Simulation summary

Compound  Symmetry  System  Theory  Remark  Formation energy [eV]
RuPt4Cu2Al intermetallic  No. 123  neutral vacant copper site (next to 8 Pt and 4 Ru), 32-atom cell, from the pure elements  DFT-HSE06  doubtful: it includes the strain energy of another functional's geometry  1.67
copper germanide (Cu7Ge)  No. 225  neutral vacant germanium site, 32-atom cell, Ge-rich  r2SCAN+SOC  -  1.21
Pb2CoTeO6  No. 12  neutral vacant oxygen site (site 1 of 2), 30-atom cell, from the pure elements  r2SCAN+rVV10  -  2.83
scandium hafnium nitride (ScHf6N8)  No. 225  neutral interstitial boron, 60-atom cell, from the pure elements  OFR2  doubtful: it includes the strain energy of another functional's geometry  0.94